[HSE06] wurtzite AlN doped with 4.17% Cr on the cation sites, zero pressure, one Al46Cr2N48 SQS: static dielectric constant in the c-plane, strain-clamped = 8.02, κ33 (static, fixed strain) = 9.49
[r2SCAN+rVV10] wurtzite Al0.75Sc0.25N with Si on 12.5% of the cation sites and compensating vacancies on 4.17% of the cation sites, stress-free, one quasi-random Al28Sc12Si6N48 cell: static dielectric constant in the c-plane, strain-clamped = 9.49, κ33 (static, fixed strain) = 13.60
[r2SCAN+rVV10] wurtzite GaN with Mg on 25% of the cation sites and Hf on 25% of the cation sites, stress-free, one quasi-random Ga24Mg12Hf12N48 cell (remark: not checked against measurements): static dielectric constant in the c-plane, strain-clamped = 10.22, κ33 (static, fixed strain) = 13.76
[LDA] wurtzite GaN:Zr with 6.25% cation-site substitution and 2.08% of cation sites vacant for charge compensation, zero pressure, one Ga44Zr3N48 SQS (remark: not checked against measurements): static dielectric constant in the c-plane, strain-clamped = 10.42, κ33 (static, fixed strain) = 11.81
[LDA] Zn/Hf co-substituted wurtzite AlN with cation-site fractions of 16.7% Zn and 16.7% Hf, (0001)-oriented film at -3% biaxial strain, single Al32Zn8Hf8N48 special quasirandom structure (remark: not checked against measurements): static dielectric constant in the c-plane, strain-clamped = 9.75, κ33 (static, fixed strain) = 12.10
[r2SCAN+rVV10] Zn/Ta co-substituted wurtzite GaN with cation-site fractions of 8.33% Zn and 4.17% Ta, zero pressure, one Ga42Zn4Ta2N48 SQS (remark: not checked against measurements): static dielectric constant in the c-plane, strain-clamped = 10.06, κ33 (static, fixed strain) = 11.17
[PBEsol] wurtzite Al0.83Sc0.17N doped with 12.5% Y on the cation sites, zero pressure, one Al34Sc8Y6N48 SQS: static dielectric constant in the c-plane, strain-clamped = 10.14, κ33 (static, fixed strain) = 13.69
[LDA] wurtzite AlN with Mg on 25% of the cation sites and Zr on 25% of the cation sites, with the dopants filling adjacent basal planes in turn, stress-free, Al24Mg12Zr12N48 cell: static dielectric constant in the c-plane, strain-clamped = 10.64, κ33 (static, fixed strain) = 11.81
[r2SCAN] wurtzite AlN with Ca on 16.7% of the cation sites and Zr on 16.7% of the cation sites, (0001) film at +3% biaxial strain, one quasi-random Al32Ca8Zr8N48 cell (remark: not checked against measurements): static dielectric constant in the c-plane, strain-clamped = 10.89, κ33 (static, fixed strain) = 14.36
[r2SCAN] wurtzite Al0.67Sc0.33N doped with 16.7% B on the cation sites, (0001)-oriented film at +3% biaxial strain, single Al24Sc16B8N48 special quasirandom structure (remark: not checked against measurements): static dielectric constant in the c-plane, strain-clamped = 11.54, κ33 (static, fixed strain) = 18.61
[r2SCAN+rVV10] wurtzite AlN doped with 4.17% B on the cation sites, (0001)-oriented film at -1% biaxial strain, single Al46B2N48 special quasirandom structure (remark: not checked against measurements): static dielectric constant in the c-plane, strain-clamped = 7.80, κ33 (static, fixed strain) = 9.17
[r2SCAN] Ca/Ge co-substituted wurtzite AlN with cation-site fractions of 4.17% Ca and 4.17% Ge, zero pressure, one Al44Ca2Ge2N48 SQS: static dielectric constant in the c-plane, strain-clamped = 8.06, κ33 (static, fixed strain) = 9.50
[r2SCAN] wurtzite AlN with Y on 16.7% of the cation sites, (0001) film at -2% biaxial strain, one quasi-random Al40Y8N48 cell (remark: not checked against measurements): static dielectric constant in the c-plane, strain-clamped = 8.99, κ33 (static, fixed strain) = 10.84
[HSE06] wurtzite AlN with Sb on 16.7% of the cation sites, stress-free, one quasi-random Al40Sb8N48 cell: static dielectric constant in the c-plane, strain-clamped = 14.46, κ33 (static, fixed strain) = 17.39
[PBEsol] wurtzite Al0.75Sc0.25N doped with 16.7% Y on the cation sites, (0001)-oriented film at -3% biaxial strain, single Al28Sc12Y8N48 special quasirandom structure (remark: not checked against measurements): static dielectric constant in the c-plane, strain-clamped = 10.76, κ33 (static, fixed strain) = 13.45
[r2SCAN+rVV10] wurtzite GaN with Zn on 8.33% of the cation sites and Ti on 8.33% of the cation sites, stress-free, one quasi-random Ga40Zn4Ti4N48 cell (remark: not checked against measurements): static dielectric constant in the c-plane, strain-clamped = 10.43, κ33 (static, fixed strain) = 12.26